Task: estimate the r2SCAN ΔSCF on r2SCAN+rVV10 geometries result for a surface Al atom (bonded to 3 N, and to As of the adsorbate; 0.1 Å below the adsorbate-free surface's top heavy atom) beside intact adsorbed AsH3 on bare AlN(10-10) (coverage 1.08 per nm²) (remark: its lab check passed, but had no case like this; its calibration, in a metal, may not carry over; at best metastable, as a reacted form is lower).
Answer: core-level Al 2p3/2 binding energy (from the vacuum level of the adsorbate-free surface, calibrated to one measured line) 77.97 eV